First-principles data

Within HSE06 on r2SCAN geometries, an O atom (bonded to 2 In and 1 Zn; 3.96 Å from the defect) at an O vacancy holding one H (charge -1; as H on metal; the missing O was bonded to 3 In and 1 Zn; nearest metals In at 1.7 Å, Zn at 2.0 Å, In at 2.5 Å, In at 2.7 Å and In at 2.8 Å) in amorphous InGaZnO4 of low density (5.53 g/cm³) (remark: such values missed their lab check; a learned potential made the glass; it may ionize in a larger cell; metals trap two of the electrons, and in HSE06 such forms are almost never as stable as charge +1) is found to have a quadrupole coupling C_Q of ¹⁷O of 5.30 MHz.